low-density amorphous InGaZnO4 (5.24 g/cm³), H atom (neighbours Zn at 1.85 Å (which has 3 O), In at 1.86 Å (4 O); nearest O at 2.73 and 2.97 Å) at an O vacancy holding one H (charge +1; as H on metal; the missing O was bonded to 1 In and 2 Zn; nearest metals In at 1.9 Å, Zn at 2.2 Å, Zn at 2.3 Å, Zn at 3.3 Å and In at 4.1 Å)
functional: LAK on r²SCAN geometries
remark: such values missed their lab check, which had only other elements; a learned potential made the glass; includes a lasting rearrangement of the glass
nuclear quadrupole coupling constant C_Q of ²H: 0.062 MHz
quadrupolar asymmetry parameter η_Q: 0.13